First-principles data

Mg2SnSe4 in Pnma | DFT-HSE06 | formation energy per atom -1.0 eV per atom
magnesium nickel hydride in P4₁2₁2 | DFT-r2SCAN | formation energy per atom -0.3 eV per atom
TlCuI₂ in I-4m2 | r2SCAN+rVV10 | formation energy per atom -0.4 eV per atom
SrCu₄P₂ in R-3m | DFT-r2SCAN | formation energy per atom -0.5 eV per atom
CoSCl₈ in I2₁2₁2₁ | DFT-r2SCAN | formation energy per atom -0.4 eV per atom
alpha-mercuric iodide in P4₂/nmc | HSE06+D3 | formation energy per atom -0.4 eV per atom [experiment: formation enthalpy = -105 kJ/mol (α, tetragonal)]
Li3AlGeO5 in C2/c | DFT-r2SCAN | formation energy per atom -2.4 eV per atom
Li₂TiBr₆ in P-31m | r2SCAN+rVV10 | formation energy per atom -1.5 eV per atom
CaZnO₂ in P4/mmm | DFT-HSE06 | formation energy per atom -2.0 eV per atom
Pt₅TlAs in P4/mmm | DFT-r2SCAN | formation energy per atom -0.2 eV per atom
NaMg₄Tl₄Pb in P4/m | DFT-r2SCAN | formation energy per atom -0.1 eV per atom
Zn₂PoO₃Cl₂ in Pna2₁ | r2SCAN+rVV10 | formation energy per atom -1.3 eV per atom
Ra₂YSbO₆ in Fm-3m | r2SCAN+rVV10 | formation energy per atom -3.0 eV per atom
Pt₂ZnGa in P4/mmm | DFT-r2SCAN | formation energy per atom -0.6 eV per atom
Sc2Os3Si in P63/mmc | DFT-r2SCAN | formation energy per atom -0.5 eV per atom
niobium phosphide in P6₃/mmc | DFT-r2SCAN | formation energy per atom -1.0 eV per atom
Zr3MoC4 in R-3m | DFT-r2SCAN | formation energy per atom -0.7 eV per atom
Rb₃LuF₆ in I4/mmm | r2SCAN+rVV10 | formation energy per atom -3.5 eV per atom
TlAu(SeO₄)₂ in C2/m | r2SCAN+rVV10 | formation energy per atom -0.6 eV per atom
Ba2In3Ga in Cm | DFT-r2SCAN | formation energy per atom -0.6 eV per atom
SrAl₂C₂ in P-3m1 | r2SCAN+rVV10 | formation energy per atom -0.2 eV per atom
Cs2TlBiF6 in Fm-3m | r2SCAN+rVV10 | formation energy per atom -2.6 eV per atom
NaMgPdH6 in F-43m | DFT-r2SCAN | formation energy per atom -0.1 eV per atom
Mg₃Ga₄Se₉ in P-3m1 | r2SCAN+rVV10 | formation energy per atom -1.0 eV per atom